CoRh3La8 (R-3m), neutral La vacancy (V_La) (next to 3 Rh), 24-atom cell, from the pure elements | SCAN+rVV10 (remark: doubtful: it includes the strain energy of another functional's geometry) | formation energy E_f: 2.52 eV
NbRh2Pd (P4/mmm) | DFT (r2SCAN) | lattice parameter a: 3.941 Å | c lattice constant: 3.796 Å